{"formula": "OH-terminated α-cristobalite SiO2(101) with 4.9 OH nm⁻² as single silanols", "case": "reaction O-SiHMe2* + H2O → O-SiMe2(OH)* + H2 (co-reactant's ligand exchange; following O-H* + SiH2Me2 → O-SiHMe2* + H2; the grafted Si is bonded to one O of the surface), 1.63 nm² surface cell", "xc": "transition-state theory on HSE06-D3(BJ)//r2SCAN+rVV10", "remark": "r2SCAN+rVV10 missed its lab check on barriers", "log10 of the rate constant of crossing the barrier in s⁻¹ (from the adsorbed state, 300 °C)": -2.3, "log10 of the rate constant of crossing the barrier in s⁻¹ (from the adsorbed state, 400 °C)": -0.6}